Crystal; Space group; System; Functional; Remark; Result
TaMoSe₃Te; P3m1; Nb atom occupying a Ta lattice site, 1 out of 4; vdW-DF2; doubtful: the cells may differ in a second way, such as a distortion that only some of them made, so their differences needn't come from the stated change; DOS near EF (about ±0.4 eV) 0.402 states/eV per atom
TaSiC₂; P6₃mc; In atom occupying a Si lattice site, 1 out of 8; PBE; -; DOS near EF (about ±0.4 eV) 0.316 states/eV per atom
NaPt₃B; P6/mmm; neutral H interstitial, supercell size: 30 atoms; r2SCAN+D3(BJ)-ATM; -; DOS near EF (about ±0.4 eV) 0.262 states/eV per atom
NbWS₂Se₂; P6̄m2; neutral W on the Nb site, supercell size: 24 atoms; PBEsol; doubtful; DOS near EF (about ±0.4 eV) 0.325 states/eV per atom
FePtSi4; R-3m; neutral Si interstitial, 24-atom cell; PBEsol; -; DOS near EF (about ±0.4 eV) 0.321 states/eV per atom
FeVN₂Cl₂; P6̄m2; -; PBE; -; "DOS near EF (about ±0.4 eV) 0.369 states/eV per atom; spin polarization ratio near the Fermi energy 7.54 %; maximum site-projected spin moment 3.408 μ_B"
C15 TiCo₂; -; -; PBEsol; -; DOS near EF (about ±0.4 eV) 1.390 states/eV per atom
RuCuAl₄; I422; neutral Ru on the Cu site, supercell size: 24 atoms; vdW-DF-cx; -; DOS near EF (about ±0.4 eV) 0.488 states/eV per atom
Au₃Cu₅Sn₈; P2/m; Ga atom occupying a Sn lattice site (site 3 of 4), 12.5% Ga doping; LAK; -; DOS near EF (about ±0.4 eV) 0.314 states/eV per atom
CaNiZnP₂; I4̄m2; neutral P-site vacancy, supercell size: 25 atoms; PBEsol; -; DOS near EF (about ±0.4 eV) 0.385 states/eV per atom
CsCl-type TiOs; -; neutral Ti-site vacancy, supercell size: 32 atoms; LDA; -; DOS near EF (about ±0.4 eV) 0.388 states/eV per atom
FeNi₃B₄; Pm; -; PBEsol; -; "DOS near EF (about ±0.4 eV) 0.423 states/eV per atom; spin polarization ratio near the Fermi energy -7.21 %; maximum site-projected spin moment 0.596 μ_B"